DFT results

At the r2SCAN+rVV10 on rescaled rev-vdW-DF2 geometries level, Ge in place of one Ir atom 4.6 Å below the stepped Ir(211) surface (remark: the same calculation in rev-vdW-DF2 missed its lab check on pure metals) shows a ΔE_sub (Ge from Ge(s), Ir to Ir(s)) of 0.52 eV.

At the BEEF-vdW on rescaled rev-vdW-DF2 geometries level, WSi2(112) (tetragonal, Si termination) with W on one top-plane Si site (remark: the same calculation in rev-vdW-DF2 missed its lab check on pure metals) shows a ΔE_sub (W from W(s), Si to Si(s)) of 2.44 eV and a segregation energy E_seg with respect to the same type of site at a depth of 4.4 Å (negative if this site is favoured) of 0.11 eV.

At the RPBE on rescaled rev-vdW-DF2 geometries level, the NiSi(111) surface (Ni/Si-terminated) containing one Si_Ni defect at a depth of 4.0 Å (indices refer to a cell with b < a < c) (remark: the same calculation in rev-vdW-DF2 missed its lab check on pure metals) shows a formation energy of substitutional Si on the Ni site, referenced to solid Si and ferromagnetic solid Ni of 2.27 eV.

According to BEEF-vdW on rescaled rev-vdW-DF2 geometries, the O_Ti defect 1.8 Å beneath the Si-terminated (111) surface of C54-TiSi2 (indexed with a < b < c, O off-site after relaxation) (remark: the same calculation in rev-vdW-DF2 missed its lab check on pure metals; the clean surface is partly reconstructed; metastable, as the impurity lies over 1 eV lower away from the site) has an E_sub (O from H2O(g) − H2(g), Ti to Ti(s)) of 3.31 eV and a segregation energy E_seg with respect to the same type of site at a depth of 4.7 Å (negative if this site is favoured) of -0.39 eV.

At the RPBE on rescaled rev-vdW-DF2 geometries level, one Sn atom filling a single Al vacancy 2.1 Å beneath the Al/Ni-terminated (110) facet of NiAl (remark: the same calculation in rev-vdW-DF2 missed its lab check on pure metals) shows a substitution energy referenced to solid α-Sn and solid Al of 1.60 eV and a segregation energy E_seg with respect to the same type of site at a depth of 4.2 Å (negative if this site is favoured) of -0.06 eV.

According to rev-vdW-DF2, Si/Ti-terminated Ti5Si3(0001) with one Ti atom 1.1 Å below the surface replaced by Ru (remark: this method missed its lab check on pure metals) has a ΔE_sub (Ru from Ru(s), Ti to Ti(s)) of -0.16 eV and a segregation energy E_seg with respect to the same type of site at a depth of 3.8 Å (negative if this site is favoured) of -0.06 eV.

According to BEEF-vdW on rescaled rev-vdW-DF2 geometries, Al-terminated RuAl(100) with one Al atom in the surface plane replaced by Pd (remark: the same calculation in rev-vdW-DF2 missed its lab check on pure metals) has a ΔE_sub (Pd from Pd(s), Al to Al(s)) of 1.01 eV and a segregation energy E_seg with respect to the same type of site at a depth of 5.8 Å (negative if this site is favoured) of -1.39 eV.

According to r2SCAN+rVV10 on rescaled rev-vdW-DF2 geometries, Si in place of one Ni atom 2.0 Å below the ferromagnetic Ni(111) surface (remark: the same calculation in rev-vdW-DF2 missed its lab check on pure metals) has a formation energy of substitutional Si on the Ni site, referenced to solid Si and ferromagnetic solid Ni of -1.55 eV and a segregation energy E_seg with respect to the same type of site at a depth of 4.0 Å (negative if this site is favoured) of -0.01 eV.

At the r2SCAN+rVV10 on rescaled rev-vdW-DF2 geometries level, C substituting for one Al atom at a depth of 2.7 Å in Al-terminated γ-TiAl(110) (hkl relative to the 4-atom cell axes, relaxed C position is off-site) (remark: the same calculation in rev-vdW-DF2 missed its lab check on pure metals; the slab may have a lower magnetic state; metastable, as a structure with a displaced host atom lies over 1 eV lower) shows a formation energy of substitutional C at the Al site with respect to CH4(g) − 2 H2(g) and Al(s) of 3.29 eV and a segregation energy E_seg with respect to the same type of site at a depth of 5.5 Å (negative if this site is favoured) of -0.15 eV.

According to r2SCAN+rVV10 on rescaled rev-vdW-DF2 geometries, substitutional Ta at the Ir site 0.6 Å below the Si-terminated IrSi(011) surface (indices refer to a cell with b < a < c) (remark: the same calculation in rev-vdW-DF2 missed its lab check on pure metals) has a ΔE_sub (Ta from Ta(s), Ir to Ir(s)) of 1.38 eV and a segregation energy E_seg with respect to the same type of site at a depth of 3.5 Å (negative if this site is favoured) of 0.60 eV.

According to r2SCAN+rVV10 on rescaled rev-vdW-DF2 geometries, the Sb_W defect 4.6 Å below the W(100) surface (remark: the same calculation in rev-vdW-DF2 missed its lab check on pure metals) has a formation energy of substitutional Sb at the W site relative to SbH3(g) − 3/2 H2(g) and W(s) of 1.16 eV.

According to rev-vdW-DF2, substitutional Ge at the Ta site 3.3 Å below the Si-terminated TaSi2(10-12) surface (remark: this method missed its lab check on pure metals; metastable, as a structure with a displaced host atom lies lower) has a ΔE_sub (Ge from Ge(s), Ta to Ta(s)) of 3.92 eV and a segregation energy E_seg with respect to the same type of site at a depth of 4.2 Å (negative if this site is favoured) of -0.36 eV.

At the rev-vdW-DF2 level, Al/Ir-terminated IrAl(110) with one Ir atom 4.4 Å below the surface replaced by Pt (remark: this method missed its lab check on pure metals) shows a ΔE_sub (Pt from Pt(s), Ir to Ir(s)) of 0.18 eV.

According to BEEF-vdW on rescaled rev-vdW-DF2 geometries, the Ga_Ru defect 4.2 Å below the Ru(0001) surface (remark: the same calculation in rev-vdW-DF2 missed its lab check on pure metals) has a formation energy of substitutional Ga at the Ru site relative to GaH3(g) − 3/2 H2(g) and Ru(s) of -1.42 eV.

At the rev-vdW-DF2 level, Ag in place of one Mo atom 1.1 Å below the Si-terminated tetragonal MoSi2(112) surface (remark: this method missed its lab check on pure metals; metastable, as a structure with a displaced host atom lies lower) shows a ΔE_sub (Ag from Ag(s), Mo to Mo(s)) of 2.72 eV and a segregation energy E_seg with respect to the same type of site at a depth of 5.0 Å (negative if this site is favoured) of -0.87 eV.

At the RPBE on rescaled rev-vdW-DF2 geometries level, the Co/Si-terminated (110) face of CoSi2 with one tin atom substituted at a top-layer cobalt site (Sn displaced from the lattice site after relaxation) (remark: the same calculation in rev-vdW-DF2 missed its lab check on pure metals) shows a substitution energy (Sn taken from solid α-Sn, Co returned to ferromagnetic solid Co) of 0.60 eV and a segregation energy E_seg with respect to the same type of site at a depth of 3.8 Å (negative if this site is favoured) of -3.18 eV.

According to rev-vdW-DF2, Si-terminated NiSi2(111) with one Si atom in the surface plane replaced by S (remark: this method missed its lab check on pure metals) has an E_sub (S from H2S(g) − H2(g), Si to Si(s)) of -0.22 eV and a segregation energy E_seg with respect to the same type of site at a depth of 4.6 Å (negative if this site is favoured) of -1.27 eV.

At the RPBE on rescaled rev-vdW-DF2 geometries level, Ta in place of one Cu atom 1.0 Å below the Al-terminated θ-CuAl2(001) surface (remark: the same calculation in rev-vdW-DF2 missed its lab check on pure metals) shows a ΔE_sub (Ta from Ta(s), Cu to Cu(s)) of 1.12 eV.

According to rev-vdW-DF2, stepped Mo(321) with one top-plane Mo atom replaced by Br (Br displaced from the lattice site after relaxation) (remark: this method missed its lab check on pure metals) has a formation energy of substitutional Br on the Mo site relative to HBr(g) − 1/2 H2(g) and Mo(s) of -2.26 eV and a segregation energy E_seg with respect to the same type of site at a depth of 4.0 Å (negative if this site is favoured) of -5.73 eV.

At the BEEF-vdW on rescaled rev-vdW-DF2 geometries level, the Ag_Rh defect 1.8 Å below the Rh(100) surface (remark: the same calculation in rev-vdW-DF2 missed its lab check on pure metals) shows a ΔE_sub (Ag from Ag(s), Rh to Rh(s)) of 1.17 eV and a segregation energy E_seg with respect to the same type of site at a depth of 3.7 Å (negative if this site is favoured) of 0.09 eV.

At the PBEsol on r2SCAN geometries level, substitutional boron on an tungsten site in a-W2N (avg. over sites) (remark: not checked against measurements; a learned potential made the glass) shows an E_sub (vs. bulk B and bulk W) of 0.39 eV.

According to rev-vdW-DF2, substitutional Cl at the Nb site 1.2 Å below the Si-terminated NbSi2(10-12) surface (Cl displaced from the lattice site after relaxation) (remark: this method missed its lab check on pure metals; a host atom moved far off its site; metastable, as the impurity lies lower away from the site) has a formation energy of substitutional Cl on the Nb site relative to HCl(g) − 1/2 H2(g) and Nb(s) of 1.67 eV and a segregation energy E_seg with respect to the same type of site at a depth of 4.1 Å (negative if this site is favoured) of -3.70 eV.

At the r²SCAN level, substitutional iridium on an titanium site in a-Ti42C17N41 (avg. over sites) (remark: not checked against measurements; a learned potential made the glass) shows an E_sub (vs. bulk Ir and bulk Ti) of 4.15 eV.

According to rev-vdW-DF2, Pt in place of one Rh atom 2.3 Å below the Al/Rh-terminated RhAl(110) surface (remark: this method missed its lab check on pure metals) has a ΔE_sub (Pt from Pt(s), Rh to Rh(s)) of 0.07 eV and a segregation energy E_seg with respect to the same type of site at a depth of 4.3 Å (negative if this site is favoured) of -0.21 eV.

At the BEEF-vdW on rescaled rev-vdW-DF2 geometries level, As in place of one Co atom 2.1 Å below the Al/Co-terminated CoAl(110) surface (remark: the same calculation in rev-vdW-DF2 missed its lab check on pure metals; metastable, as a structure with a displaced host atom lies over 1 eV lower) shows an E_f(As_Co) vs. AsH3(g) − 3/2 H2(g) and FM solid Co of 1.34 eV and a segregation energy E_seg with respect to the same type of site at a depth of 4.1 Å (negative if this site is favoured) of -1.03 eV.

According to RPBE on r2SCAN geometries, substitutional antimony on an tantalum site in a-Ta36Si14N50 (avg. over sites) (remark: not checked against measurements; a learned potential made the glass; the glass settled further at some sites; only 1 site gave a value) has an E_sub (vs. bulk Sb and bulk Ta) of 3.64 eV.

According to RPBE on rescaled rev-vdW-DF2 geometries, C_Ta in the outermost atomic layer of Ta(110) (C displaced from the lattice site after relaxation) (remark: the same calculation in rev-vdW-DF2 missed its lab check on pure metals) has a formation energy of substitutional C at the Ta site with respect to CH4(g) − 2 H2(g) and Ta(s) of 1.64 eV and a segregation energy E_seg with respect to the same type of site at a depth of 4.6 Å (negative if this site is favoured) of -1.54 eV.

At the rev-vdW-DF2 level, sulfur incorporated at one Al lattice site 4.0 Å beneath the Al3Ti(110) surface (Al-terminated) (remark: this method missed its lab check on pure metals) shows an E_sub (S from H2S(g) − H2(g), Al to Al(s)) of -0.66 eV.

According to PBEsol on r2SCAN geometries, substitutional iridium on an palladium site in a-Pd78Cu6Si16 (avg. over sites) (remark: not checked against measurements; a learned potential made the glass) has an E_sub (vs. bulk Ir and bulk Pd) of 0.86 eV.

According to RPBE on rescaled rev-vdW-DF2 geometries, Br in place of one Si atom 5.1 Å below the Si-terminated PtSi(011) surface (axes b < a < c) (remark: the same calculation in rev-vdW-DF2 missed its lab check on pure metals) has a formation energy of substitutional Br on the Si site relative to HBr(g) − 1/2 H2(g) and Si(s) of 3.65 eV.